Computed values

| compound | space group | functional | result |
|---|---|---|---|
| monoclinic SrB2S4 | P2_1/c | DFT (r2SCAN) | B–S nearest-neighbor distance 1.88 Å; Sr–S nearest-neighbor distance 2.97 Å |
| parakeldyshite (Na2ZrSi2O7) | P-1 | DFT (r2SCAN) | Si–O nearest-neighbor distance 1.60 Å; Zr–O nearest-neighbor distance 2.06 Å; Na–O nearest-neighbor distance 2.37 Å |
| α-NaAlO2 | - | DFT (r2SCAN) | Al–O nearest-neighbor distance 1.93 Å; Na–O nearest-neighbor distance 2.33 Å |
| monoclinic Al2Ge2O7 | P2_1/c | DFT (r2SCAN) | Ge–O nearest-neighbor distance 1.71 Å; Al–O nearest-neighbor distance 1.75 Å |
| trigonal Mg2Ga2S5 | P-3m1 | r2SCAN+rVV10 | Ga–S nearest-neighbor distance 2.18 Å; Mg–S nearest-neighbor distance 2.52 Å |
| MgNiSi2O6 | C2/c | r2SCAN+U | Si–O nearest-neighbor distance 1.59 Å; Mg–O nearest-neighbor distance 2.00 Å; Ni–O nearest-neighbor distance 2.04 Å |
| CaRuF6 | R-3 | DFT (r2SCAN) | Ru–F nearest-neighbor distance 1.92 Å; Ca–F nearest-neighbor distance 2.26 Å |
| monoclinic Fe3Se4 | C2/m | r2SCAN+rVV10 | Fe–Se nearest-neighbor distance 2.44 Å |
| tetragonal Ba2InO3F | P4/nmm | DFT (r2SCAN) | In–O nearest-neighbor distance 2.11 Å; Ba–O nearest-neighbor distance 2.56 Å; In–F nearest-neighbor distance 2.67 Å |
| rhombohedral K2Ca(CO3)2 | R-3m | DFT (r2SCAN) | C–O nearest-neighbor distance 1.29 Å; Ca–O nearest-neighbor distance 2.31 Å; K–O nearest-neighbor distance 2.82 Å |
| Ag2CdSnS4 | Pmn21 | r2SCAN+rVV10 | Sn–S nearest-neighbor distance 2.40 Å; Ag–S nearest-neighbor distance 2.51 Å; Cd–S nearest-neighbor distance 2.52 Å |
| CaPt3O6 | Cmmm | DFT (r2SCAN) | Pt–O nearest-neighbor distance 1.99 Å; Ca–O nearest-neighbor distance 2.31 Å |
| orthorhombic SmCrS3 | Pnma | DFT (r2SCAN) | Cr–S nearest-neighbor distance 2.37 Å; Sm–S nearest-neighbor distance 2.91 Å |
| orthorhombic BaYCo4O7 | Cmc2_1 | r2SCAN+U | Co–O nearest-neighbor distance 1.85 Å; Y–O nearest-neighbor distance 2.22 Å; Ba–O nearest-neighbor distance 2.79 Å |
| hexagonal Ba3CrS5 | P6_3/mcm | r2SCAN+rVV10 | Cr–S nearest-neighbor distance 2.46 Å; S–S nearest-neighbor distance 3.03 Å; Ba–S nearest-neighbor distance 3.04 Å |
| BeS | R3m | DFT (r2SCAN) | Be–S nearest-neighbor distance 2.11 Å |